Computed values

Experimentally, ZrSiO4 (I41/amd) has a static permittivity of 12 (tetragonal). When zircon-type ZrSiO4 is calculated with r²SCAN0, the low-frequency dielectric constant is 11.5. In the lab, Ca2Mg5Si8O22(OH)2 (C2/m) shows a static permittivity of 7.6 (tremolite). When Ca2Mg5Si8O22(OH)2 (space group C2/m) is calculated with r²SCAN+D3, the low-frequency dielectric constant is 6.5.